Simulation summary

We ran rev-vdW-DF2 on VTaNb2N4 in P3m1 and found that its mean density of states in a window of roughly ±0.2 eV centred on E$_{F}$ is 0.138 states/eV per atom.

When orthorhombic ordered Ta$_{0.5}$Nb$_{0.5}$C in #25 is calculated with LAK, the mean density of states in a window of roughly ±0.2 eV centred on E$_{F}$ is 0.788 states/eV per atom.

We ran PBEsol on tetragonal Cs$_{2}$AuF$_{4}$ in #139 ((001) in-plane biaxial strain of +2.4%, no out-of-plane cell relaxation) and found that its mean density of states in a window of roughly ±0.2 eV centred on E$_{F}$ is 0.325 states/eV per atom, its strain energy per atom is 3.025 meV per atom and its average in-plane stress (σ$_{xx}$ + σ$_{yy}$)/2 (tensile > 0) is 1.372 GPa.

When tetragonal YMo$_{4}$N$_{5}$ in #123 is calculated with PBEsol, the mean density of states in a window of roughly ±0.2 eV centred on E$_{F}$ is 0.718 states/eV per atom.

When hexagonal WN (tungsten mononitride) in #194 (-3% (0001) biaxial strain) is calculated with PBEsol, the mean density of states in a window of roughly ±0.2 eV centred on E$_{F}$ is 0.326 states/eV per atom, the strain energy per atom is 50.20 meV per atom and the average in-plane stress (σ$_{xx}$ + σ$_{yy}$)/2 (tensile > 0) is -28.37 GPa.

When TiMoRuAu in F-43m (at 2 GPa) is calculated with PBEsol, the mean density of states in a window of roughly ±0.2 eV centred on E$_{F}$ is 1.289 states/eV per atom and the mean magnitude of the group velocity on the Fermi surface is 2.012 10⁵ m/s.

When hexagonal ordered W$_{0.5}$Mo$_{0.5}$AsI in #187 is calculated with rev-vdW-DF2, the mean density of states in a window of roughly ±0.2 eV centred on E$_{F}$ is 0.841 states/eV per atom.

When hexagonal AlP (aluminium phosphide) in #187 is calculated with PBEsol, the mean density of states in a window of roughly ±0.2 eV centred on E$_{F}$ is 0.316 states/eV per atom, the mean magnitude of the group velocity on the Fermi surface is 11.45 10⁵ m/s and the E − E$_{ZB}$ is 404.6 meV per atom.

We ran r2SCAN on rhombohedral MnRu$_{3}$ in #166 (remark: not the ground state) and found that its mean density of states in a window of roughly ±0.2 eV centred on E$_{F}$ is 1.048 states/eV per atom, its mean magnitude of the group velocity on the Fermi surface is 4.257 10⁵ m/s, its spin polarization near E$_{F}$ is 30.82 % and its maximum local spin moment is 3.523 μB.

We ran rev-vdW-DF2 on hexagonal MoReS$_{2}$Te$_{2}$ in #187 and found that its mean density of states in a window of roughly ±0.2 eV centred on E$_{F}$ is 0.313 states/eV per atom.

When trigonal Ti$_{2}$ZrCN$_{2}$ in #156 (uniaxially strained by -2% along [1-100]) is calculated with r2SCAN, the mean density of states in a window of roughly ±0.2 eV centred on E$_{F}$ is 0.363 states/eV per atom, the strain energy per atom is 6.143 meV per atom and the σ$_{uniaxial}$ (tensile > 0) is -8.916 GPa.